monoclinic ZrO₂ in P2₁/c, No. 14, La dopant on a Zr site next to a C dopant on an O site, charge 0, spin 1/2, on the O site with 4 Zr at a mean 2.21 Å, about C1 symmetry, nucleus: O with 1 C at 1.39 Å and 3 Zr at 2.23 to 2.45 Å, 1.39 Å from the atom with the most spin
functional: r²SCAN on HSE06 geometries
¹⁷O quadrupolar coupling constant C_Q: -6.79 MHz
Voronoi spin population of the atom: 0.185 electrons

α-Al2O3 in R-3c, Zn on Al's site next to Zn on Al's site, charge 0, spin 1, about Ci symmetry, nucleus: O with 3 Al at 1.83 to 1.94 Å and 1 Zn at 1.93 Å, 2.82 Å from the atom with the most spin, mean of 2 alike
functional: r²SCAN on HSE06 geometries
remark: HSE06, which gave the structure, may spread the hole too far
¹⁷O quadrupolar coupling constant C_Q: 2.99 MHz
Voronoi spin population of the atom: 0.092 electrons

monoclinic HfO₂ in P2₁/c, No. 14, O self-interstitial next to a Zr dopant on a Hf site, charge +1, spin 1/2, about C1 symmetry, nucleus: O with 1 O at 1.37 Å, 1 Zr at 2.18 Å and 2 Hf at 2.58 to 2.78 Å, part of the defect and with the most spin
functional: DD-PBE0 on HSE06 geometries
remark: this charge is never the stable one; the sign means little, as η is near 1
¹⁷O quadrupolar coupling constant C_Q: 14.4 MHz

ordered Hf₀.₅Zr₀.₅O₂ in Pc, No. 7, Si dopant on a Hf site next to a Si dopant on a Hf site, polar orthorhombic phase, Hf and Zr in alternate (001) planes, charge +1, spin 1/2, about C1 symmetry, nucleus: O with 1 Si at 1.75 Å and 2 Zr at 2.18 to 2.32 Å, 2.21 Å from the atom with the most spin
functional: r²SCAN on HSE06 geometries
remark: a lower, rearranged state exists
¹⁷O quadrupolar coupling constant C_Q: -2.77 MHz
Voronoi spin population of the atom: 0.258 electrons

ZrSiO4 in I41/amd, F on O's site next to interstitial H, charge +1, spin 1/2, about C1 symmetry, nucleus: O with 1 Si at 1.61 Å and 2 Zr at 2.20 to 2.23 Å, 2.2 Å from the atom with the most spin
functional: DD-PBE0 on HSE06 geometries
remark: this charge is never the stable one; the sign means little, as η is near 1
¹⁷O quadrupolar coupling constant C_Q: 2.82 MHz

beta-Ga₂O₃, O self-interstitial next to a Hf dopant on a Ga site, charge 0, spin 1/2, on the Ga site with 6 O at a mean 2.00 Å, about C1 symmetry, nucleus: O with 3 Ga at 1.84 to 1.94 Å, 2.2 Å from the atom with the most spin
functional: r²SCAN on HSE06 geometries
remark: this charge is never the stable one
¹⁷O quadrupolar coupling constant C_Q: 4.23 MHz
Voronoi spin population of the atom: 0.142 electrons